First-principles data

bare Cu(111), Br atom (bonded to 3 Cu of the surface) of reacted SiBr4 (split into Br3Si (on Cu) and Br (on Cu)), coverage 1.14 per nm² by r2SCAN+rVV10 (remark: other products may be lower) => distance from Br to the nearest surface Cu atom 2.49 Å, max. Br-Cu bond length (adsorbate-substrate) 2.52 Å, vertical offset Δz from the highest non-H atom of the pre-adsorption surface 2.0 Å